We ran r2SCAN on Li on Si's site in TiSi2 (Cmcm) (the lowest of the inequivalent sites, rich limits set by the pure elements or spontaneous vacancies, ignoring other compounds) (remark: not checked against measurements) and found that its defect formation energy of dissolved Li, Ti-rich chemical potentials, bulk Li reference is -0.67 eV and its defect formation energy of dissolved Li, Si-rich chemical potentials, bulk Li reference is 0.03 eV.